DFT results

When CaPdAlGe (space group R3m, No. 160) is calculated with DFT (PBEsol), the DOS near EF (about ±0.4 eV) is 0.466 states/eV per atom. We ran DFT-LDA on NbV2B6 (space group R-3m) and found that its DOS near EF (about ±0.4 eV) is 0.452 states/eV per atom. When phosphorus-site arsenic in Ti8C3P2N3 (space group P-3m1, No. 164) (doped with 25% arsenic) is calculated with DFT (PBEsol), the DOS near EF (about ±0.4 eV) is 0.356 states/eV per atom. When tin-site cadmium in RuCuSn4 (space group Fmmm, No. 69) (substituted fraction x = 1/16) is calculated with r2SCAN+rVV10, the DOS near EF (about ±0.4 eV) is 0.391 states/eV per atom. We ran PBEsol+SOC on Hf2Mo3Si (space group P63/mmc, No. 194) and found that its DOS near EF (about ±0.4 eV) is 0.714 states/eV per atom. When Sr3Ca2Sb3 (space group P63/mcm, No. 193) is calculated with HSE06 hybrid DFT, the DOS near EF (about ±0.4 eV) is 0.241 states/eV per atom. We ran DFT (PBEsol) on indium-site mercury in InCrO2 (space group R-3m, No. 166) (substituted fraction x = 1/7) and found that its DOS near EF (about ±0.4 eV) is 0.375 states/eV per atom, its spin polarization near the Fermi level is 77.71 %, its M_tot per cell is 19.74 μB and its largest local spin magnetic moment μ_spin is 2.469 μB. We ran optB86b-vdW on a neutral Pd vacancy (site 4 of 5) in NbPd12Sn3 (space group P4/mmm) (32-atom cell) and found that its DOS near EF (about ±0.4 eV) is 0.416 states/eV per atom.